Calculated properties

## Ag<sub>3</sub>Al<sub>5</sub> [P2/m], neutral silver vacancy (next to 6 Ag and 6 Al), 32-atom supercell
SCAN+rVV10 results
density of states within about 0.4 eV of the Fermi level: 0.301 states/eV per atom

## La<sub>3</sub>FeAl<sub>3</sub>Si<sub>2</sub> [P31m], substitutional arsenic on the silicon site, 1 out of 6
LDA results
substitution energy: -1.31 eV

## SnGeSi3 [R-3m]
HSE06 results
calculated widest gap near the Fermi level: 0.534 eV
calculated gap between filled and empty levels: 0.534 eV

## CoNi<sub>4</sub>(001) slab [I4/m], thickness t = 6.9 Å
r2SCAN results
net magnetic moment: 0.97 μB/atom

## trirutile MgBi<sub>2</sub>O<sub>6</sub>, substitutional nickel on the bismuth site, 1 out of 8
r²SCAN+rVV10 results
net spin moment of the cell: 1 μB
largest spin moment on one atom: 0.162 μB

## AgCu<sub>2</sub>PS<sub>4</sub> [Pmn2<sub>1</sub>], substitutional antimony on the sulfur site (site 1 of 3), 1 out of 16
vdW-DF2 results
remark: doubtful: the moment doesn't fit the electron count, so bands are partly filled on this k-mesh
net spin moment of the cell: 0.501 μB
largest spin moment on one atom: 0.172 μB

## ordered Sn<sub>0.25</sub>Si<sub>0.25</sub>Ge<sub>0.5</sub>C [I2<sub>1</sub>2<sub>1</sub>2<sub>1</sub>]
GW (G0W0@PBE) results
calculated band gap: 1.99 eV

## TaNbMoP3 [Amm2]
PBEsol results
volume: 15.0 Å³/atom

## D022 VPt<sub>3</sub> [I4/mmm], substitutional iridium on the platinum site (site 2 of 2), 1 out of 24
LDA (VWN) results
density of states within about 0.4 eV of the Fermi level: 1.025 states/eV per atom
net spin moment of the cell: 0.001 μB
largest spin moment on one atom: 0.000 μB

## MnAu2Ag6 [C2/m]
PBEsol results
bulk modulus: 129 GPa

## CaH<sub>2</sub>PbO<sub>2</sub>Br<sub>2</sub> [Cm]
r2SCAN results
hole mass (harmonic mean over directions): 1.705 m_e

## TaRu2Rh [P4/mmm], neutral Ru-on-Rh antisite, 32-atom cell
r²SCAN+SOC results
density of states within about 0.4 eV of the Fermi level: 0.928 states/eV per atom

## Ti<sub>2</sub>WB<sub>2</sub>, (100)-oriented film, thickness ≈ 9 Å, indices referred to the ordered cell, Zr substituted for the outermost Ti
PBEsol results
work function: 3.44 eV

## LaZn<sub>2</sub>GaAl [Imm2]
OFR2 results
density of states within about 0.2 eV of the Fermi level: 0.290 states/eV per atom

## Ca2N2I [C2/c]
PET-OMat-S (machine-learned potential) results
volume: 20.4 Å³/atom

## Zr3NbTe8 [R-3m], sheet, 2 layers
rVV10 results
cleavage energy: 0.40 J/m2

## Li<sub>4</sub>OBr<sub>2</sub> [I4/mmm], substitutional zinc on the lithium site (10-fold site), 1 out of 36
rMS-RPBEl results
net spin moment of the cell: 1 μB
largest spin moment on one atom: 0.284 μB

## MgNi6In5 [C2/m], (100) surface, 6.5 Å film
PBEsol results
density of states within about 0.2 eV of the Fermi level: 0.589 states/eV per atom

## Y<sub>3</sub>Ni<sub>6</sub>Al<sub>2</sub> [Im-3m], substitutional hafnium on the yttrium site, 1 out of 12
PET-OMAD-S (machine-learned potential) results
substitution energy: 0.01 eV

## Mg3Y3CuGe2 [P-62m], (10-10) surface, 6.2 Å film
HSE06 results
work function: 3.09 eV

## ordered PtS<sub>1.5</sub>Se<sub>0.5</sub> [P3m1], neutral copper interstitial, 36-atom supercell, elemental reference states
r²SCAN+D3(BJ) results
formation energy: 1.17 eV

## Ga<sub>2</sub>Al<sub>5</sub>As<sub>7</sub> [Cm], neutral arsenic interstitial, 42-atom supercell
SOGGA results
net spin moment of the cell: 1 μB
largest spin moment on one atom: 0.266 μB

## Si2CGe [Fmm2], (110) surface, 9.7 Å film
LDA results
ionization energy: 5.00 eV

## W3MoSSe7 [Pm], As substituting for Se (site 6 of 7), 1 in 14
PBEsol results
remark: doubtful: it includes the strain energy of another functional's geometry
substitution energy: 1.52 eV